Ca2ZrTiGe2O10 (P-1) was studied in Boltzmann equation in r²SCAN, where its share of the lattice thermal conductivity that is tunnelling between modes at 300 K by the Boltzmann equation in r2SCAN equals 19.19 %, its ratio of the best direction's lattice thermal conductivity to the worst's at 300 K by the Boltzmann equation in r2SCAN equals 1.51, its lattice thermal conductivity in r2SCAN at 300 K in the worst direction equals 2.48 W/(m K), its mean width of the phonons, as a share of their frequency, at 300 K by the Boltzmann equation in r2SCAN equals 3.19 % and its mean lattice thermal conductivity at 300 K by the Boltzmann equation in r2SCAN equals 3.20 W/(m K). Lu3Sb5O12 (I-43m, #217) was studied in Boltzmann equation in r²SCAN, where its share of the lattice thermal conductivity that is tunnelling between modes at 300 K by the Boltzmann equation in r2SCAN equals 40.86 %, its ratio of the best direction's lattice thermal conductivity to the worst's at 300 K by the Boltzmann equation in r2SCAN equals 1.00, its lattice thermal conductivity in its worst direction at 300 K by the Boltzmann equation in r2SCAN equals 1.25 W/(m K), its mean width of the phonons, as a share of their frequency, at 300 K by the Boltzmann equation in r2SCAN equals 5.50 %, its mean lattice thermal conductivity at 300 K by the Boltzmann equation in r2SCAN equals 1.25 W/(m K) and its mean lattice thermal conductivity in r2SCAN at 300 K in grains of 20 nm equals 0.877 W/(m K). half-Heusler NbRuSb (F-43m) was studied in Boltzmann equation in r²SCAN+rVV10, where its share of the lattice thermal conductivity that is tunnelling between modes at 300 K by the Boltzmann equation in r2SCAN equals 0.00 %, its ratio of the best direction's lattice thermal conductivity to the worst's at 300 K by the Boltzmann equation in r2SCAN equals 1.00, its lattice thermal conductivity in its worst direction at 300 K by the Boltzmann equation in r2SCAN equals 24.44 W/(m K), its mean width of the phonons, as a share of their frequency, at 300 K by the Boltzmann equation in r2SCAN equals 0.30 % and its mean lattice thermal conductivity in r2SCAN with dispersion forces at 300 K equals 24.4 W/(m K). PS2 (P21, #4) was studied in Boltzmann equation in r²SCAN+rVV10, where its share of the lattice thermal conductivity that is tunnelling between modes at 300 K by the Boltzmann equation in r2SCAN equals 7.00 %, its ratio of the best direction's lattice thermal conductivity to the worst's at 300 K by the Boltzmann equation in r2SCAN equals 2.31, its lattice thermal conductivity in its worst direction at 300 K by the Boltzmann equation in r2SCAN equals 0.97 W/(m K), its mean width of the phonons, as a share of their frequency, at 300 K by the Boltzmann equation in r2SCAN equals 1.40 % and its mean lattice thermal conductivity at 300 K by the Boltzmann equation in r2SCAN equals 1.49 W/(m K).